Simulation summary

With PBEsol, we obtain for an Ag$_7$Al$_3$(001) slab in P$\bar{1}$ (14.0-Å-thick slab) a surface formation energy of 1.29 J/m2.
Calculations on Sc$_4$CNO$_2$ in I4/mmm with HISS yield a DOS near E$_F$ (about ±0.2 eV) of 0.147 states/eV per atom.
With HSE12, we obtain for the (001) surface of KAsF6 in C2/m (16.8 Å film) an electron affinity χ of 2.75 eV.
Calculations on the (001) surface of CuPtBiS3 in P212121 (6.2 Å film) with HSE06 yield a surface formation energy of 0.25 J/m2.